DFT results

| crystal | symmetry | system | functional | remark | result |
|---|---|---|---|---|---|
| CdLuAlSe3Te | P1 | - | optB86b-vdW | doubtful: it includes the strain energy of another functional's geometry | energy of formation -0.88 eV per atom |
| MgMnPt2 | Pmmm | +0.75% uniaxial strain along [110] | PET-OMat-S (machine-learned potential) | - | highest zone-centre vibration of the computed cell 294.4 cm⁻¹; energy relative to the unstrained cell 0.398 meV/atom; uniaxial stress, positive in tension 1.122 GPa |
| NaSr2LaTe4 | P2/m | - | hybrid DFT (HSE06) | - | volume 35.9 Å³ per atom |
| 3R-YCuO2 | - | +1% uniaxial strain along [11-20] | r2SCAN+D3(BJ) | without LO-TO splitting | top optical phonon 686 cm⁻¹ |